Calculated properties

Task: estimate the r²SCAN result for Tl2Ge2O7 [Imma].
Answer: K_0 193 GPa

Q: What does r²SCAN give for tau-boride Co20Al3B6?
A: The K_0 is 219 GPa.

Q: What does PBEsol give for Cr5B6 [Cmmm, No. 65]?
A: The K_0 is 320 GPa.

Q: What does r²SCAN give for ordered Mg0.5Zn0.5InNS [Pca21, No. 29]?
A: The K_0 is 97 GPa.